DFT results

| Formula | System | Functional | Remark | Result |
|---|---|---|---|---|
| a-InZnO (In:Zn = 1:2) | Zn atom (bonded to 4 O; 3.42 Å from the defect) at interstitial H (charge -1; as H on metal; nearest metals Zn at 1.6 Å, Zn at 1.9 Å, In at 2.2 Å, Zn at 3.0 Å and In at 3.4 Å) | LAK on r²SCAN geometries | such values missed their lab check; a learned potential made the glass; usually not the lowest form at this charge | ⁶⁷Zn C_Q 18.1 MHz |
| a-GaZnO (Ga:Zn = 1:5) | Zn atom (with a share of the trapped electrons; neighbours O at 1.89, 1.97 and 2.18 Å; nearest metal Zn at 2.40 Å; 2.2 Å from the defect) at an O vacancy holding one H (charge -1; as H on metal; the missing O was bonded to 1 Ga and 3 Zn; nearest metals Zn at 1.6 Å, Zn at 2.2 Å, Zn at 2.2 Å, Ga at 2.3 Å and Zn at 3.3 Å) | HSE06 on r²SCAN geometries | such values missed their lab check; a learned potential made the glass; it may ionize in a larger cell; metals trap two of the electrons, and in HSE06 such forms are almost never as stable as charge +1 | ⁶⁷Zn C_Q 33.3 MHz; EFG asymmetry parameter η 0.62 |